Simulation summary

amorphous SiO2 surface carrying 2.1 × 10¹⁴ OSi(CH3)3/cm² and 2.1 × 10¹⁴ OH/cm², band of the bend of OH bonded to Si (mixed with the Si-O stretch of OH bonded to Si; motion of the slab's own bonds; one mode per cell), computational cell 1.5 nm² in area by rev-vdW-DF2 (remark: such values missed their lab check in r2SCAN+rVV10; one small patch, and a learned potential made the glass) -> harmonic wavenumber 967 cm-1